[ωB97M-V//ωB97X-D3(BJ)] anion dissociation (SOCl⁻ → SCl + O⁻, gas phase) (remark: not checked against measurements; a ground state's spin is unsure): reaction energy for dissociation at 0 K = 5.11 eV
[transition-state theory on r2SCAN+rVV10] non-crystalline Al2O3 with 7.2 surface OH groups per square nanometer, reaction O-H* + BuCHCH2 → O-(BuCHCH2·H)* (BuCHCH2 = 1-hexene), 1.11 nm² cell, gas at 10 Pa (remark: this method missed its lab check on sticking probabilities; one patch of a glass that a learned potential made; the product can fall back, so it assumes a further step that takes 1 s; the slab has a lower form): log10 of the net turnover frequency in s⁻¹ at 150 °C, neglecting competing reactions = -10.6, log10 of the net turnover frequency in s⁻¹ at 250 °C, neglecting competing reactions = -9.0, log10 of the net turnover frequency in s⁻¹ at 350 °C, neglecting competing reactions = -8.4, log10 of the net turnover frequency in s⁻¹ at 450 °C, neglecting competing reactions = -9.3
[r2SCAN+rVV10] Ru(0001) surface covered by disordered RuO2 with 3.8 OH/nm² (Ru native-oxide model), reaction O-[C3H9Si]* + Ru(EtCp)2 → O-Ru(EtCp)* + [C3H9Si]EtCp (Ru(EtCp)2 = bis(ethylcyclopentadienyl)ruthenium) at a full inhibitor layer of (dimethylamino)trimethylsilane (bound by SiMe3(NMe2) + H* → SiC3H9* + C2H7N; 2.5 per nm²), less one molecule per cell,, 1.57 nm² cell (remark: not checked against measurements; a structure isn't fully relaxed; from a constrained structure, not a true saddle; one patch of a glass that a learned potential made; other bonds change too): transition-state energy relative to the separated reactants = 2.85 eV, activation barrier relative to the adsorbed state = 3.76 eV
[r2SCAN+rVV10] rutile-structured TiO2 with 2 aluminum substituted for titanium and 1 missing oxygen atom per 16 formula units, lowest arrangement found, (110) film at -1% biaxial strain, space group Fmm2 (remark: not checked against measurements; the rutile cell can't hold a distortion that may lower it; for one orientation of the dopants): average bond length dav of Al = 1.889 angstrom, d_min of Al bonds = 1.856 angstrom, effective coordination number of Al = 6, maximum displacement of aluminum atoms from their ideal sites = 0.07 angstrom, average bond length dav of Ti = 1.925 angstrom, d_min of Ti bonds = 1.745 angstrom
[r2SCAN] Ti5Si3 (space group P63/mcm), W dissolved, rich limits set by the pure elements or spontaneous vacancies, ignoring other compounds (remark: this method missed its lab check): equilibrium activation energy for diffusion by the Ti vacancy mechanism, relative to its most stable site (Ti-rich limit) = 6.01 eV, activation energy for Ti-vacancy-mediated diffusion at equilibrium under Si-rich conditions, referenced to the most stable site = 4.71 eV
[B3LYP-D4/C-PCM with no outer waters] [Ag(CH2N5)(H2O)](aq), linear, singlet, ligand bound by 1 ring N; ligand, in any protonation state: 5-aminotetrazolate: highest harmonic vibrational frequency = 3812 1/cm
[HISS] a Si dangling bond (backed by two Si and one O) near the interface of Al2O3 on Si(001), 0.6 Å into the Si from interface 1, the upper (001) face of Si against Al2O3, total charge 0, reaction: Si• + HCl → Si-Cl + H (remark: one path at one site in one model; the released atom ends up bonded, not free; the products have a lower arrangement; not checked against measurements): EFS − EIS = -0.82 eV
[rev-vdW-DF2//r2SCAN+rVV10] α-cristobalite SiO2(101) with 4.9 F per nm², etch step (*O)2SiF2 + HF(g) → (*O)SiF3 + *OH (HF breaking the Si-O back bond; once the site has reacted with 1 HF), 1.63 nm² cell (remark: not checked against measurements): E_ads of the reactant (negative if bound) = -0.19 eV, E_rxn (product minus isolated reactants) = -0.18 eV, reaction energy from separated reactants to product at the most favorable site found = -0.46 eV
[r2SCAN+rVV10] amorphous ZrO2, reaction Zr-O + H2O → Zr-OH + H-O of one molecule with one Zr-O bond, at one 2.02 Å bond picked as typical, with the attacked Zr bonded to 7 O, and the leaving O to 3 Zr at angles of 107° and 145° to the bond, in the product (remark: a learned potential made the glass; other bonds change too; the attacked bond doesn't fully break): Bader atomic charge Q of the attacked zirconium centre = 2.67 e, q_Bader(leaving O) = -1.33 e, Bader charge q of the O from the incoming molecule = -1.30 e, transferred-H Bader charge = 0.68 e
[DD-PBE0] F on O's site in amorphous In2O3, at an O site originally bonded to In at 2.04 Å, In at 2.05 Å, In at 2.10 Å (remark: a learned potential made the glass; not checked against measurements; one site in one model; may include the glass's own relaxation; the ion has left its site, so it's more like an interstitial near a neutral vacancy): (−/+) CTL below the CBM = -0.31 eV
[ωB97M-V/SMD//B3LYP-D4] oxidation of the Si-Si bond in the silicon cluster model SiH(SiH3)(OH)-SiH3 by H2O2 in aqueous solution, 3 further explicit waters, etchant at 1 mol/L, one-step oxidation (remark: this method missed its lab check; the change with temperature is unreliable; a lower path may exist): effective activation Gibbs energy at 80 °C (maximum rise above the lowest preceding minimum, reactants included) = 118.0 kJ/mol, log10 of the Eyring rate constant per bond (s⁻¹) at 80 °C and 1 M etchant = -4.6
[scalar-relativistic r2SCAN] an isolated pair of neutral V and In atoms, lowest electronic state found: HOMO level at 2 Å separation = -3.59 eV, HOMO level at 2.2 Å separation = -3.44 eV, HOMO level at 2.4 Å separation = -3.35 eV
[r2SCAN] β-Si3N4, Pt(Si) defect, charge 0, atom: Si with 4 N at 1.71 to 1.81 Å, 3.5 Å from the defect: net Bader charge on Si in the ground state = 3.07 e, Si Bader charge variation ΔQ with respect to the perfect lattice = -0.01 e
[ωB97M-V//ωB97X-D3(BJ)] gaseous MnO2, name: manganese dioxide (remark: spin-contaminated): O 2p character of the orbital vacated on vertical ionization = 35 %, Mn 3d character of the orbital vacated on vertical ionization = 33 %, Mn 4s character of the orbital vacated on vertical ionization = 27 %, portion of the vertically ionised orbital falling outside the shells occupied in the free atoms = 4 %, √⟨r²⟩ of the orbital emptied upon vertical ionization = 1.4 angstrom
[PBEsol (partly with r2SCAN force constants) + T-matrix and Boltzmann transport] 4H-SiC (space group P63mc), Be on C's site, 4H polytype, quasi-cubic (k) C site, charge +4, Be relaxed off the site, like an interstitial beside a vacancy, no free-carrier scattering, 1e20 defects/cm³ (remark: the same calculation in r2SCAN missed its lab check on dopants that give free carriers; the defect's scattering is probably a little low; from a small supercell, whose images affect the defect strongly): average inverse relaxation time for phonon-defect scattering at 2 THz (force-constant change ΔK only) = 0.36 ns⁻¹, average inverse relaxation time for phonon-defect scattering at 3 THz (force-constant change ΔK only) = 2.7 ns⁻¹, average inverse relaxation time for phonon-defect scattering at 4 THz (force-constant change ΔK only) = 63 ns⁻¹, average inverse relaxation time for phonon-defect scattering at 6 THz (force-constant change ΔK only) = 210 ns⁻¹, average inverse relaxation time for phonon-defect scattering at 8 THz (force-constant change ΔK only) = 120 ns⁻¹, average inverse relaxation time for phonon-defect scattering at 12 THz (force-constant change ΔK only) = 170 ns⁻¹
[r2SCAN] amorphous In-Ga-Zn oxide (In:Ga:Zn = 5:1:3), O atom (bonded to 2 In, 1 Ga and 1 Zn; 3.92 Å from the defect) at interstitial H (charge -1; as a hydroxyl; nearest metals Zn at 2.4 Å, In at 2.6 Å, Zn at 2.6 Å, In at 2.7 Å and Zn at 2.9 Å) (remark: not checked against measurements; a learned potential made the glass; it may ionize in a larger cell; metals trap two of the electrons, and in HSE06 such forms are almost never as stable as charge +1; includes a lasting rearrangement of the glass; without the cell's charged background, about 0.2 eV higher per unit of positive charge; with the core hole its sign may differ): initial-state ΔBE(O 1s) vs. the O mean in the defect-free film = 0.55 eV, defect-induced initial-state shift in the O 1s binding energy of the same atom = -0.24 eV